Simulation summary

Task: estimate the DFT-PBEsol result for ordered Hf0.5Ti1.5P [I4mm, No. 107].
Answer: density of states within about 0.2 eV of the Fermi level 0.544 states/eV per atom, shear modulus (Hill average) 90.43 GPa, Young's modulus (Hill average) 229.7 GPa, elastic constant C11 242.3 GPa, elastic constant C12 143.2 GPa and elastic constant C13 98.59 GPa

Q: What does DFT-HSE06 give for CsIF6 (cesium hexafluoroiodate(V)) [R-3m, No. 166]?
A: The elastic Debye temperature is 92.55 K.

Task: estimate the r²SCAN+D3(BJ)-ATM result for ordered Cs1.5Li1.5P [R-3m, No. 166].
Answer: static dielectric constant 14.2

Task: estimate the DFT-PBEsol result for CdHgZn3Se5 [Imm2, No. 44].
Answer: electron effective mass 0.05 m_e

Q: What does r²SCAN+D3(BJ)-ATM give for ZnAl4As4S [R3m, No. 160] (ε_biax = +2.4% in the (0001) plane) (remark: without LO-TO splitting)?
A: The highest zone-center phonon is 451 cm-1.

Task: estimate the DFT-HSE06 result for La2PtGa3 [Imm2, No. 44].
Answer: formation energy -0.95 eV/atom

Task: estimate the DFT-PBEsol result for Sc2Ti2SiGe [Imma, No. 74].
Answer: formation energy -0.76 eV/atom

Q: What does HISS give for GeTe [Cmc21] (on the lattice of SiTe)?
A: The calculated band gap is 0.00 eV.
When unstrained GeTe (amorphous) is measured, the optical gap is 0.7 eV (298 K, Tauc gap).

Task: estimate the SCAN result for RuAl5 [Pmmm, No. 47].
Answer: volume 14.8 Å³/atom

Q: What does DFT-PBEsol give for TaNb2Mo3 [P4/mmm]?
A: The density of states within about 0.2 eV of the Fermi level is 0.584 states/eV per atom, the shear modulus (Hill average) is 91.18 GPa, the Young's modulus (Hill average) is 242.6 GPa, the elastic constant C11 is 415.8 GPa, the elastic constant C12 is 147.4 GPa and the elastic constant C13 is 150.3 GPa.

Task: estimate the r²SCAN+rVV10 result for Mo2RuNi [Pmmm, No. 47].
Answer: formation energy 0.05 eV/atom

Q: What does DFT-PBEsol give for Tl2SeBr6 [I4/m, No. 87]?
A: The mean electronic relative permittivity is 6.441 and the long-wavelength refractive index (mean over directions) is 2.538.

Task: estimate the DFT (LDA) result for ordered W0.75Mo0.25 [Pm-3n, No. 223].
Answer: calculated band gap 0.00 eV

Task: estimate the DFT-r2SCAN result for Zr3InN [Pmmm, No. 47].
Answer: density of states within about 0.2 eV of the Fermi level 0.632 states/eV per atom, Drude plasma energy (mean over directions) 3.392 eV and resistivity times mean free path, ρλ (mean over directions) 15.97 10⁻¹⁶ Ω m²

Task: estimate the vdW-DF3-opt1 result for CaF2 [Fm-3m] (+2.25% shear strain between [110] and [001]).
Answer: energy relative to the unstrained cell 0.717 meV/atom and shear stress 0.771 GPa

Q: What does DFT-PBEsol give for Sc2ZrN3 [P-3m1, No. 164]?
A: The formation energy is -2.07 eV/atom.